fluorine diffusing along a symmetric Σ3 (111)[1-10] tilt grain boundary in BCC molybdenum by RPBE (remark: the same calculation in r2SCAN missed its lab check) => segregation energy, E_seg, with respect to the most stable bulk site in Mo (negative for attraction) -2.07 eV